Crystal; Space group; System; Method; Remark; Result
CuAlSe2; P42/m; +2.25% biaxial strain in the (001) plane, other dimensions held; r2SCAN meta-GGA; -; lowest zone-center optical phonon frequency (negative if imaginary) 53.27 cm-1
CdI2-type silicon disulfide; -; +0.5% uniaxial strain along [11-20]; PBEsol+D3(BJ); -; "elastic strain energy 0.278 meV/atom; uniaxial stress (tension positive) 1.032 GPa"
ZrSnPt3Se10; P3m1, trigonal; -; rVV10; -; formation enthalpy -0.5 eV/atom
Zn5S2SeTe2; R3m; +1% uniaxial strain along [1-100]; GGA-PBEsol; without LO-TO splitting; highest Γ-point phonon frequency 323 cm-1